monoclinic HfO2 (P21/c), N on O's site next to interstitial H, charge +1, spin 1/2, on the O site with 3 Hf at a mean 2.08 Å, about C1 symmetry, nucleus: Hf with 6 O at 2.03 to 2.21 Å and 1 N at 2.50 Å, 2.5 Å from the atom with the most spin | HSE06 hybrid DFT (remark: this charge is never the stable one; the isotropic part lacks core polarization) | ¹⁷⁷Hf principal hyperfine coupling constant (smallest in magnitude): -0.55 MHz | ¹⁷⁷Hf A-tensor eigenvalue of intermediate magnitude: -0.78 MHz | ¹⁷⁷Hf A-tensor eigenvalue of largest magnitude: 17.1 MHz